Calculated properties

AgCu2SbSe4 (I-42m), neutral Sb-on-Se antisite, 32-atom cell by PBEsol => mean density of states in a window of roughly ±0.4 eV centred on E_F 0.359 states/eV per atom